{"compound": "Nb5W2 (1 0 0)", "space_group": "I4/mmm", "system": "d_slab = 4.8 Å", "method": "r2SCAN+SOC", "WF [eV]": 3.56}